Computed values

YHOS (010) surface [P21/m], 3.9 Å slab / DFT-r2SCAN / valence band maximum below the vacuum level 5.3 eV
SnGe3 [C2], (100) surface, 4.2 Å film, hydrogen-capped / HISS (remark: doubtful: this k-mesh is coarse for a metal) / valence band maximum below the vacuum level 5.5 eV
intermetallic BaCuBi (110) surface [I41md], 10.0 Å slab / DFT-HSE06 / valence band maximum below the vacuum level 3.7 eV
ordered In0.6Ga0.4P0.8Sb0.2 (11-20) surface [R3m], 6.2 Å slab / N12-SX / valence band maximum below the vacuum level 5.4 eV
RaPo3 (100) surface [P4/mbm], 8.2 Å slab / BEEF-vdW / valence band maximum below the vacuum level 5.1 eV
calcium tin fluoride (CaSnF6) [Fm-3m], (001) face, 12.7 Å slab / DFT (LDA) / valence band maximum below the vacuum level 9.5 eV
FrSeO2F (010) surface [P21/m], 16.5 Å slab / rev-vdW-DF2 / valence band maximum below the vacuum level 6.6 eV
Hf2SSe3, neutral Se vacancy (site 2 of 3) in a sheet, 36-atom cell / DFT-HSE06 / valence band maximum below the vacuum level 4.8 eV